Ge(110), with one H on each top Ge atom, etch step Cl2(g) → Cl (on a further Ge) + Cl (on the site's own Ge and its neighbour Ge), with the surface's Ge-Ge and Ge-Ge (the named bond) parted (the first reaction of Cl2 near the Ge-Ge chain bond of (*Ge)(*GeH)2GeCl), 1.36 nm² cell | HSE06-D3(BJ)//r2SCAN+rVV10 (remark: not checked against measurements) | E_ads = E(surface + reactant) − E(surface) − E(reactant): -0.26 eV | E(product) − E(separated reactants): -0.66 eV